Calculations on TiNbC (titanium niobium carbide) [R3̄m, no. 166] with DFT-r2SCAN yield a density of states within about 0.2 eV of the Fermi level of 0.606 states/eV per atom, a Drude plasma energy (mean over directions) of 3.460 eV, a Drude plasma energy (in the basal plane) of 3.726 eV, a Drude plasma energy (along c) of 2.855 eV, a resistivity times mean free path, ρλ (mean over directions) of 15.34 10⁻¹⁶ Ω m² and a resistivity times mean free path, ρλ (in the basal plane) of 13.33 10⁻¹⁶ Ω m².